First-principles data

compound, symmetry, case, method, remark, result
Fe3Mn2Ni3, #99, "neutral Ni vacancy (next to 4 Fe, 4 Mn and 4 Ni), 32-atom supercell", DFT (PBEsol), doubtful, DOS near E_F (about ±0.4 eV) 1.068 states/eV per atom; near-E_F spin polarization 34.78 %
Cu3Sr, #166, -, BEEF-vdW, -, DOS near E_F (about ±0.4 eV) 0.385 states/eV per atom
CSi2Sn, #42, "(1 0 0)-oriented surface, film thickness 5.5 Å", DFT (r2SCAN), -, theoretical smallest valence-to-conduction band gap at the same k-point 0.515 eV
Mo2Ni3Ru3, #187, "Pt replacing Ru, 1 of 9 replaced", DFT (PBEsol), -, DOS near E_F (about ±0.4 eV) 0.815 states/eV per atom